DFT results

At the PBEsol on HSE06 geometries level, the W-Al pair (WHf–AlHf) in hafnium zirconate (No. 7) (polar orthorhombic phase, Hf and Zr in alternate (001) planes, charge 0, spin 1/2, about C1 symmetry, nucleus: O with 1 Al at 2.07 Å, 2 Zr at 2.16 to 2.35 Å and 1 W at 2.23 Å, 2.23 Å from the atom with the most spin) shows an isotropic ¹⁷O hyperfine coupling a of -0.46 MHz, an axial ¹⁷O hyperfine coupling b (A∥ = a + 2b) of -4.22 MHz, a quadrupole coupling eQVzz/h of ¹⁷O of -1.30 MHz and a net spin on the atom (in its Voronoi cell) of 0.033 electrons.
At the HSE06-D3(BJ)//r²SCAN+rVV10 level, the reaction O-ZrCl3* + H2O → O-ZrCl2(OH)* + HCl (co-reactant's ligand exchange; following O-H* + ZrCl4 → O-ZrCl3* + HCl; the grafted Zr is bonded to one O and one OH of the surface) on a-HfO₂ (6.7 OH/nm²) (1.19 nm² surface cell) (remark: one patch of a glass that a learned potential made; the saddle may be that of another motion) shows a computed gap of the thin slab with its surface states (at the transition state) of 5.31 eV.
According to DD-r²SCAN, the O-B pair (ON–BSi) in disilicon dinitride oxide (No. 36) (lowest-energy configuration for each charge state) (remark: not checked against measurements) has a relaxation volume (charge +1, Fermi level at the valence band top) of -7.9 Å³ and a relaxation volume (charge +1, Fermi level at the conduction band bottom) of 2.2 Å³.
At the LAK ΔSCF on r²SCAN geometries level, a metal with a share of the trapped electrons at an O vacancy holding one H (charge -1; with two electrons trapped on metals) in non-crystalline In–Ga–Zn oxide with [In]:[Ga]:[Zn] = 4:2:3 (remark: not checked against measurements; a learned potential made the glass; without the cell's charged background, about 0.2 eV higher per unit of positive charge; most sites may ionize in a larger cell; some sites include a lasting rearrangement of the glass; most sites are probably less stable than at charge +1) shows a core-level Ga 2p binding-energy shift (relative to its element's mean in the defect-free film, mean over 5 sites where that is Ga) of -0.52 eV, a core-level Ga 2p binding-energy shift (relative to its element's mean in the defect-free film, lowest of 5 sites where that is Ga) of -0.68 eV, a core-level Ga 2p binding-energy shift (relative to its element's mean in the defect-free film, highest of 5 sites where that is Ga) of -0.21 eV, a core-level In 3d binding-energy shift (relative to its element's mean in the defect-free film, mean over 27 sites where that is In) of -0.44 eV, a core-level In 3d binding-energy shift (relative to its element's mean in the defect-free film, lowest of 27 sites where that is In) of -1.05 eV and a core-level In 3d binding-energy shift (relative to its element's mean in the defect-free film, highest of 27 sites where that is In) of 0.19 eV.
According to r2SCAN meta-GGA, the Cl-S pair (Clᵢ–S_Si) in elemental silicon (lowest-energy configuration for each charge state) has a relaxation volume (charge +1, Fermi level at the valence band top) of 18.4 Å³, a relaxation volume (charge +1, Fermi level at the conduction band bottom) of 15.6 Å³, a slope of the formation energy with tensile biaxial strain in the (001) plane (charge +1, Fermi level at the valence band top, minimum over orientations) of -141 meV/%, a slope of the formation energy with tensile biaxial strain in the (001) plane (charge +1, Fermi level at the valence band top, maximum over orientations) of -141 meV/%, a slope of the formation energy with tensile strain under uniaxial stress along [110] (charge +1, Fermi level at the valence band top, minimum over orientations) of -179 meV/% and a slope of the formation energy with tensile strain under uniaxial stress along [110] (charge +1, Fermi level at the valence band top, maximum over orientations) of 47 meV/%.
At the r2SCAN meta-GGA level, interstitial S in MoN (Pnma) (another low site, S takes a site of N and pushes that atom out, S next to 6 Mo and 6 N, host N displaced off the lattice sites, 0.06 Å from the nearest ideal N site) shows a shortest S-Mo distance of 2.30 Å and a shortest S-N distance of 2.84 Å.
According to DD-RSH-CAM, Bi replacing Ga (BiGa) in Ga₇AlAs₈ (No. 216) (ordered alloy, Wyckoff position 4a, coordinated by 4 As at an average distance of 2.46 Å) (remark: spin-orbit coupling matters here, and is left out) has a transition level above valence band (+2/+1) of 0.47 eV, a transition level below conduction band (+2/+1) of 1.24 eV, a transition level above valence band (+1/0) of 0.93 eV and a transition level below conduction band (+1/0) of 0.78 eV.
According to ωB97M-V//ωB97X-D3(BJ), the gas-phase oxygen transfer Cu(acac) + N2O → CuO(acac) + N2 (acac: acetylacetonate) (remark: this method missed its lab check on transition metals' reaction enthalpies) has a reaction enthalpy at 298 K of -59.0 kJ/mol, a Gibbs energy of reaction at 100 °C and 1 bar of -62.9 kJ/mol, a Gibbs energy of reaction at 200 °C and 1 bar of -63.7 kJ/mol, a Gibbs energy of reaction at 300 °C and 1 bar of -64.7 kJ/mol and a Gibbs energy of reaction at 400 °C and 1 bar of -65.6 kJ/mol.
According to HSE06 + one-dimensional multiphonon theory, Se on C's site in C (Fd-3m) (net spin 1 μB at charge +1 and 0 μB at charge 0) (remark: from an extrapolated curve; other routes probably dominate; such values missed their lab check badly, and real capture can be far faster) has a direct multiphonon capture cross-section at 300 K (electron capture at charge +1) of 2.6e-21 cm², a direct multiphonon capture cross-section at 150 K (electron capture at charge +1) of 4.5e-22 cm², a direct multiphonon capture cross-section at 450 K (electron capture at charge +1) of 4.5e-20 cm², a direct multiphonon capture coefficient at 300 K (electron capture at charge +1) of 4.3e-14 cm³/s and an activation energy of the capture cross-section near 300 K (electron capture at charge +1) of 0.13 eV.
According to r²SCAN molecular dynamics, the recoil ejection of Cl from the surface of initially bare Al(110), then modified (added Cl: 6.7 per nm²) (kick along the outward normal to the Cl atom, which has 1 Cl-Al bond to the surface and is outermost, 0.90 nm² cell at 0 K) (remark: not checked against measurements) has an outward kinetic energy left to the Cl once it has escaped (estimated after a recoil of 4.793 eV) of 0.01 eV and an outward kinetic energy left to the Cl once it has escaped (estimated after a recoil of 5.493 eV) of 1.05 eV.
According to LAK on r²SCAN geometries, MgZnO2 (Pmc21) with Nb on 12.5% of the Zn sites (2.6×10²¹ cm⁻³) (ordered alloy, periodic array of neutral dopants, at the undoped r2SCAN lattice, site symmetry m, no spin-orbit coupling) (remark: not checked against measurements; the host is distorted throughout the cell; another form is close in energy, and other methods may prefer it) has a magnetic moment per dopant of 1 μB, a magnetic moment on Nb of 0.79 μB and a magnetic moment on Nb's neighbors of 0.04 μB.
At the HISS level, a vacant O site near the amorphous Al₂O₃/monolayer WSe₂ interface (a-Al₂O₃ side, 2.5 Å from interface 2, site with 3 Al nearest neighbors) (remark: one site in one model; shallow levels aren't counted; a lower structure may be missing) shows a stable charge with the Fermi level at the VBM of monolayer WSe2 of 2 e and a stable charge with the Fermi level at the CBM of monolayer WSe2 of 0.00 e.
At the HISS level, Co replacing Ti (CoTi) in anatase titanium(IV) oxide (No. 141) (M_tot = 1 μ_B at q = 0, M_tot = 2 μ_B at q = -1, metastable state at q = -1) (remark: the same atoms are lower as another defect; a lower electronic state was found; such barriers missed their lab check, and real ones can be far lower) shows a classical capture barrier from the configuration-coordinate curves (electron capture at charge 0) of 1.00 eV and a Marcus capture barrier (electron capture at charge 0) of 0.72 eV.
At the rev-vdW-DF2 level, the reaction Ir(hfac)(CO)2(g) → 5/6 IrF6(s) + 1/6 Ir(s) + 5 C(s) + 2 CO2(g) + HF(g) (hfac: hexafluoroacetylacetonate) (remark: this method missed its lab check, putting depositions too far uphill) shows an electronic reaction energy of -0.59 eV, a reaction free energy with each gas at 1 bar (200 °C) of -1.80 eV, a reaction free energy with each gas at 1 bar (300 °C) of -2.03 eV and a reaction free energy with each gas at 1 bar (400 °C) of -2.26 eV.
At the r²SCAN+rVV10 level, the reaction O-SiH2(SiH3)* + H2O → O-SiH2(OH)* + SiH4 (co-reactant's ligand exchange; following O-H* + Si3H8 → O-SiH2(SiH3)* + SiH4; the grafted Si is bonded to one O of the surface) on α-cristobalite SiO₂(101) with a single-silanol density of 4.9 nm⁻² (1.63 nm² surface cell) (remark: not checked against measurements) shows an adsorption energy before reaction (negative if bound) of -0.74 eV, a reaction energy (from the separated reactants to the separated products) of -1.44 eV, a reaction energy (from the separated reactants to the separated products, at the best site found) of -1.49 eV, a reaction energy (from the separated reactants to the adsorbed products, before desorption) of -1.69 eV and a desorption energy of the gaseous product of 0.26 eV.
At the r2SCAN meta-GGA level, Ge replacing Hf (GeHf) in zircon-type hafnium(IV) silicate (spin state with total moment 0 μB for defect charge 0 and 1 μB for defect charge -1) (remark: one charge is never the lowest (negative U); this method missed its lab check) shows a transition level above valence band (0/-1) of 3.21 eV and a transition level below conduction band (0/-1) of 2.78 eV.
At the LAK on r²SCAN geometries level, an In atom (bonded to 5 O; 3.64 Å from the defect) at an O vacancy holding one H (charge +1; as H on metal; the missing O was bonded to 1 Ga and 3 Zn; nearest metals Zn at 1.8 Å, Zn at 1.8 Å, Zn at 2.7 Å, Zn at 2.9 Å and Ga at 2.9 Å) in non-crystalline In–Ga–Zn oxide with [In]:[Ga]:[Zn] = 1:3:6 (remark: such values missed their lab check, which had only other elements; a learned potential made the glass; includes a lasting rearrangement of the glass) shows a quadrupole coupling C_Q of ¹¹⁵In of 218 MHz.
According to r²SCAN+rVV10, the GaAs(110) surface carrying 5.9 adsorbed bromine atoms per nm², with no adsorbates beforehand (surface unit cell of 1.35 nm²) (remark: a rebuilt layer, which a real surface needn't reach) has a mean Bader charge before the modification (surface Ga bonded to 1 Br of the added atoms) of 0.70 e, a mean Bader charge after the modification (surface Ga bonded to 1 Br of the added atoms) of 0.85 e, a mean length of the intact back bonds to As before the modification (surface Ga bonded to 1 Br of the added atoms) of 2.438 Å and a mean length of the intact back bonds to As after the modification (surface Ga bonded to 1 Br of the added atoms) of 2.439 Å.
At the r²SCAN with semicore states level, an O atom (bonded to 2 Ga and 1 Zn at 1.84 to 1.96 Å) in a-GaZnO (Ga:Zn = 2:1) (undefected host, quenched structure no. 7) (remark: such values missed their lab check; a learned potential made the glass; the sign means little, as η is near 1) shows a quadrupole coupling C_Q of ¹⁷O of 3.04 MHz.
At the PBEsol ΔSCF on r²SCAN+rVV10 geometries level, a B atom (bonded to 3 Cl, and to N of the surface) of intact adsorbed BCl3 on amorphous Si₃N₄ with surface densities of 4.3 F per nm² and 4.3 NH per nm² (adsorption density 0.86 nm⁻²) (remark: not checked against measurements; one small patch, and a learned potential made the glass; the surface is metastable, as it has a lower form) shows a core-level B 1s binding-energy shift (relative to B bonded to 3 Cl in gaseous BCl3) of -2.77 eV.
At the RPBE//r²SCAN+rVV10 level, the reaction O-H* + Ti(NMe2)4 → O-Ti(NMe2)3* + HNMe2 (first ligand exchange) on hydroxylated (010) surface of β-Ga₂O₃ with terminal and bridging OH densities of 5.8 and 5.8 nm⁻², respectively (surface cell area 1.37 nm²) (remark: not checked against measurements) shows an adsorption energy before reaction (negative if bound) of 1.03 eV, a reaction energy (from the separated reactants to the separated products) of -0.08 eV, a reaction energy (from the separated reactants to the separated products, at the best site found) of 0.76 eV, a reaction energy (from the separated reactants to the adsorbed products, before desorption) of 0.64 eV and a desorption energy of the gaseous product of -0.72 eV.
According to HSE06 hybrid DFT, the vacancy-Hf pair (VLa–HfLa) in hexagonal lanthanum sesquioxide (lowest-energy configuration for each charge state) (remark: the supercell may bias an open shell's anisotropy; not checked against measurements) has a change in formation energy at a hydrostatic volume change of -1.5% (charge -3, Fermi level at the valence band top) of 51 meV, a change in formation energy at a hydrostatic volume change of +1.5% (charge -3, Fermi level at the valence band top) of -93 meV, a change in formation energy at -2% biaxial strain in the (001) plane (charge -3, Fermi level at the valence band top) of 13 meV, a change in formation energy at +2% biaxial strain in the (001) plane (charge -3, Fermi level at the valence band top) of -571 meV, a change in formation energy at -1% strain under uniaxial stress along [100] in the most favourable orientation (charge -3, Fermi level at the valence band top) of -104 meV and a change in formation energy at +1% strain under uniaxial stress along [100] in the most favourable orientation (charge -3, Fermi level at the valence band top) of -102 meV.
According to DD-RSH-CAM, Sb replacing Te (SbTe) in cadmium(II) telluride (remark: spin-orbit coupling matters here, and is left out; a lower state may be missing; this method missed its lab check) has a transition level above valence band (+1/0) of 0.21 eV, a transition level below conduction band (+1/0) of 1.75 eV, a transition level above valence band (0/-1) of 0.60 eV and a transition level below conduction band (0/-1) of 1.36 eV. In the lab, CdTe (F-43m) shows a defect level above the valence band of 103 meV, or 0.103 eV (single crystal, for Sb, acceptor, Te site, (0/-), temperature-dependent Hall) and a defect level above the valence band of 0.262 eV (single crystal, for Sb, acceptor, probably Sb on Te site, temperature-dependent conductivity).
At the rev-vdW-DF2 level, Ru(acac)2(CO)2 adsorbed on Ru(0001) precovered with 5.0 O per nm² (1.59 nm² cell, acac: acetylacetonate) (remark: this method missed its lab check on clean surfaces) shows an adsorption energy (negative if bound) of -2.56 eV and a change in adsorption energy from the clean surface (positive if weaker) of 0.32 eV.
At the RPBE on r²SCAN+rVV10 geometries level, a wurtzite Al₀.₆₇Sc₀.₃₃N(0001) film sandwiched between two Pt(111) electrodes under short-circuit boundary conditions (8 cation planes thick, ordered alloy with zigzag chains of the rarer cation, fcc Pt strained to fit the film, abrupt single-domain model, polarized from bottom to top, with one added N atom in the layer of cation plane 6 from the bottom, one per 55 Å², neutral cell) (remark: not checked against measurements) shows a formation energy of the added N (relative to N2 at 0 K, uncorrected) of 3.48 eV.
According to r²SCAN on HSE06 geometries, Mo at an interstitial site (Moᵢ) in 4H-carborundum (No. 186) (4H polytype, charge +3, spin 3/2, about C3v symmetry, nucleus: Si with 4 C at 1.88 to 1.91 Å, 3.69 Å from the atom with the most spin, mean of 3 alike) (remark: the ground state is unsure) has a net spin on the atom (in its Voronoi cell) of 0.012 electrons.
According to PBEsol on rescaled r²SCAN geometries, a freestanding (112) thin film (t = 1.83 nm) of diplatinum silicide (No. 139) (conduction along [111̄] at 300 K, 9 atomic planes thick) (remark: not checked against measurements) has a ballistic conductance per width of 12.7 G₀/nm, a ballistic conductance per cross-sectional area of 0.540 ×10¹⁵ S/m², a ratio to the bulk's ballistic conductance per area of 0.664 and a ratio to the bulk's conductivity (at the same constant relaxation time) of 0.470.
At the r²SCAN ΔSCF on r²SCAN+rVV10 geometries level, a Cl atom (bonded to Ti; one of 2 alike) of intact adsorbed TiCl4 on AlN(0001), with three F for every four top Al atoms (coverage 1.00 per nm²) (remark: its lab check passed, but had no case like this; the slab has an unscreened polarization field; the slab's own field lowers the top's lines by roughly 0.55 eV against the substrate's; a bond of the surface opens) shows a core-level Cl 2p3/2 binding energy (from the vacuum level of the adsorbate-free surface, calibrated to one measured line) of 205.04 eV.
According to r²SCAN+rVV10//rev-vdW-DF2, the reaction ScBr3* → ScBr2* + Br* on Al/Sc-terminated Al3Sc(111) precovered with 3.4 CH3CH(CH2)CH3 per nm² (1.16 nm² cell) (remark: the same calculation in rev-vdW-DF2 missed its lab check on clean surfaces' barriers; the barrier may be too high, as the path starts above the reactants' lowest state; the saddle has no imaginary mode on a rigid slab; the layer rearranges into a higher form than its reference, and a lower one may exist; any barrier to entering the layer is left out) has an energy of the transition state relative to the gas-phase reactant of -1.05 eV.
At the r²SCAN+rVV10//rev-vdW-DF2 level, the reaction Ir(hfac)(CO)2* → Ir(CO)2* + hfac* on Ir(111) precovered with 5.0 O per nm² (1.61 nm² cell, hfac: hexafluoroacetylacetonate) (remark: the same calculation in rev-vdW-DF2 missed its lab check on clean surfaces' barriers; the barrier may be far too high, as the path may not begin at the reactant's lowest pose; DFT didn't follow the whole path; the clean surface's value is doubtful) shows an energy of the transition state less that on the clean surface, both relative to the gas of 0.92 eV.
At the HSE06 hybrid DFT level, an O vacancy with added H near the interface of amorphous La2O3 on amorphous SiO2 (0.5 Å into the amorphous La2O3 from interface 1) (remark: one site in one model; not checked against measurements) shows a binding energy (positive if bound) relative to a free H atom (charge +1 before and after) of 3.82 eV and a binding energy (positive if bound) relative to a free H atom (Fermi level at mid-gap of amorphous La2O3) of 3.60 eV.
At the r2SCAN meta-GGA level, an O atom (bonded to 1 In and 3 Zn; 2.98 Å from the defect) at an O vacancy holding one H (charge -1; as H on metal; the missing O was bonded to 2 In and 1 Zn; nearest metals In at 1.4 Å, In at 2.0 Å, Zn at 3.1 Å, Zn at 3.2 Å and In at 3.7 Å) in a-InZnO (In:Zn = 2:1) (remark: not checked against measurements; a learned potential made the glass; metals trap two of the electrons, and in HSE06 such forms are almost never as stable as charge +1; includes a lasting rearrangement of the glass; without the cell's charged background, about 0.2 eV higher per unit of positive charge; with the core hole its sign may differ) shows an initial-state O 1s binding-energy shift (relative to its element's mean in the defect-free film) of -0.22 eV and an initial-state O 1s binding-energy shift (relative to the same atom without the defect) of -0.17 eV.